DFT results

r²SCAN, against HSE06's band edges gives Fe on Al's site in Sr2Al2S5 (C2/c) a donor depth below E_c of 4.00 eV, an acceptor ionisation energy (E_A − E_V) of 2.19 eV and a depth of the defect's deepest level from the nearer band edge of 2.18 eV.
r²SCAN+rVV10 gives TlBa2Ta3O10 (P4/mmm) a net magnetic moment μ of 0.00 μB/atom.
r²SCAN+rVV10 gives Tl5Nb4Se8 (R3m) an average volume per atom of 25.1 Å³ per atom.
r²SCAN gives Sc3Hf4NbN8 (P4/mmm, no. 123) an average volume per atom of 11.3 Å³ per atom.
HSE06+D3 predicts that W3S7Br4 (P21/m, no. 11) has a computed band gap of 2.49 eV.
r²SCAN gives AuMo2CO2 (P-6m2, no. 187) a net magnetic moment μ of 0.00 μB/atom.
r²SCAN+D4 gives Sc6TaTe7I7 (P-3, no. 147) (remark: the magnetic order is undecided) a maximum local magnetic moment of 1.07 μ_B, a magnetization of 0.03 T and an E(lowest non-FM order) − E(FM) of 0.0 meV per magnetic atom.
HSE06 predicts that Bi2In3O4F7 (Aem2, no. 39) has a computed smallest direct band-gap energy E_g,dir of 3.69 eV.
r²SCAN gives AgMgGe22O46 (P-1, no. 2) a bulk modulus B of 217 GPa.
r²SCAN predicts that Ca3GaO (Pm-3m, no. 221) has an average volume per atom of 21.7 Å³ per atom.
r²SCAN gives Mg11Zn4VS16 (I4/mmm) a shear modulus of 56 GPa and a Young's modulus (Y) of 138 GPa.
HSE06 gives Li2GeSe2S (Cmc21, no. 36) a computed band gap of 2.79 eV.
r²SCAN's harmonic phonons predicts that ZnO (F-43m) has a band gap shift due to zero-point motion in a fixed cell, with phonons from r2SCAN of -199 meV and a phonon-induced bandgap shift ΔE_g at T = 300 K (r2SCAN phonons, no thermal expansion) of -270 meV.
r²SCAN+D4 predicts that Bi3O2S2I (I4mm, no. 107) has an average volume per atom of 23.0 Å³ per atom.
r²SCAN gives Nb2Si2AsP (Pmma, no. 51) a formation energy per atom of -0.67 eV atom⁻¹.
r²SCAN predicts that NaRhS2 (P-3m1, no. 164) has a bulk modulus B of 76 GPa.
a search for surface states (r²SCAN) predicts that Be2Ga5P5Se2 (Imm2) (face: (1 0 0)) has a computed portion of the bandgap spanned by surface states of 0.55 eV, a computed extent of occupied surface states into the band gap of 0.01 eV and a computed intrusion of empty surface bands into the bulk gap of 0.55 eV.
r²SCAN+rVV10 gives spinel titanium disulphide a formation energy per atom of -1.50 eV atom⁻¹. Experimentally, TiS2 (A (low-temperature solid), P-3m1) has a formation enthalpy of -407.1 kJ/mol (298 K).
r²SCAN predicts that the (0001) TaAlB4 surface (P6/mmm, no. 191) (slab: large) has a r2SCAN-calculated hydrogen adsorption energy ΔE_H of -0.70 eV, a r2SCAN-calculated nitrogen adsorption energy ΔE_N of -0.05 eV and an E_ads(H) − E_ads(N) (r2SCAN) of -0.65 eV.
band alignment (HSE06, as a correction to r²SCAN+U) predicts that the (22-1) GaMoO3 surface (C2/c, no. 15) (remark: about 1.3 eV less on a face of like energy) has a hole barrier height Φ_h from GaAs (HSE06) of 0.33 eV and a limiting energy barrier from GaAs at the lowest-energy facet with the HSE06 hybrid functional of 0.33 eV.
r²SCAN+rVV10 predicts that the (021) surface of Li2Ca9Sn3O4 (Cmmm) has a surface energy σ of 0.96 J m-2.
r²SCAN gives Cs5Ge3 (C2, no. 5) a formation energy per atom of -0.21 eV atom⁻¹.
r²SCAN+rVV10 gives TlGd4Al3Ta2O16 (Cc) a dominant facet family's share of the equilibrium crystal shape (ECS) area of 67 %.
r²SCAN gives the (100) Ba2IrPtSi2 surface (Cmc21, no. 36) a surface energy σ of 0.51 J m-2.
revTPSS gives rhodium monogermanide (Pnma, no. 62) a density of 9.91 g/cm^3 and a N(E_F) of 0.38 per eV per atom. Experimentally, it has a density of 9.7 g/cm³ (calculated from X-ray cell).
r²SCAN gives the (100) Sr2Ni2SiP surface (Cmc21, no. 36) (spin polarization neglected) an electron work function of 1.39 eV.
r²SCAN+U+rVV10 gives Tl4Cu11Sn3O18 (C2/m, no. 12) (remark: the magnetic order is undecided) a maximum local magnetic moment of 0.65 μ_B, a magnetization of 0.07 T and an E(lowest non-FM order) − E(FM) of -4 meV per magnetic atom.
DD-r²SCANH with spin-orbit coupling gives InCrNbO7 (P-1, no. 2) a computed band gap of 5.12 eV.
r²SCANh predicts that Ti4Sn14IrSbO40 (P-1, no. 2) has a formation energy per atom of -2.07 eV atom⁻¹.
r²SCAN predicts that Lu2Co3O7 (Pnnm, no. 58) has a bulk modulus B of 165 GPa.
r²SCAN gives Ti5Al3Bi (I4/mmm, no. 139) a formation energy per atom of -0.36 eV atom⁻¹.
r²SCAN gives Cr2CoB2 (Immm, no. 71) a density of 6.96 g/cm^3, a decomposition energy ΔE_d (compound minus competing phases) of 71 meV/atom, an E_coh of 5.08 eV atom⁻¹ and a N(E_F) of 0.83 per eV per atom.